Computed values

At the r2SCAN level, Sr2Pt3AgGe4 (C222) shows an electronic density of states near the Fermi level (within about 0.4 eV) of 0.427 states/eV per atom. At the PBEsol level, the (100) face of tetragonal Ti$_5$ZnGa$_2$ (I4/mmm) (9.9 Å film) shows an electronic density of states near the Fermi level (within about 0.2 eV) of 1.175 states/eV per atom. At the SevenNet-l3i5 (machine-learned potential) level, orthorhombic Mg$_4$TiIn (Amm2) shows an atomic volume of 21.8 Å^3/atom. According to HSE06, neutral Ir on the Ga site ($\mathrm{Ir_{Ga}}$) (site 1 of 2) in tetragonal MgScIr$_4$Ga$_2$ (P4/mmm) (32-atom cell) has an electronic density of states near the Fermi level (within about 0.4 eV) of 0.206 states/eV per atom. According to HSE06, a neutral He interstitial in Ba2LuSbO6 (Fm-3m) (40-atom cell) has a computed widest DOS gap near the Fermi level E$_F$ of 5.336 eV and a computed E$_{LUMO}$ − E$_{HOMO}$ of 5.336 eV. According to r2SCAN, monoclinic MnRh$_3$Ga$_2$ (P2/m) has an atomic volume of 13.7 Å^3/atom. At the PBEsol level, the (010) surface of TiMn2Pt3 (Cmmm) (17.7 Å film) (remark: not the ground state) shows a surface energy of 2.27 J/m2. According to PBEsol, the (10-10) surface of Sc3Pd2Al3Si (P-62m) (18.4 Å film) has a surface energy of 1.66 J/m2. At the PBEsol level, neutral Cd on the Zn site ($\mathrm{Cd_{Zn}}$) in tetragonal ordered Cd$_{0.5}$Zn$_{0.5}$Se (I$\bar{4}$2d) (32-atom cell, from the pure elements) shows a ΔE$_f$ of 0.28 eV. According to LDA, the (11$\bar{2}$0) face of rhombohedral ordered K$_{0.5}$Na$_{0.5}$HgBr$_3$ (R$\bar{3}$) (14.2 Å film) has an electron affinity χ of 4.48 eV. According to AM05, Mn5Si3-type Y$_5$Si$_3$ has an electronic density of states near the Fermi level (within about 0.4 eV) of 0.685 states/eV per atom. At the HSE06 level, the (010) surface of MgZn4Se4Te (Imm2) (8.2 Å film) shows a ⟨d$_{NN}$⟩ of 2.455 Å, a separation of the film's two opposite outermost atomic planes of 6.767 Å and a min. internuclear distance of 2.406 Å.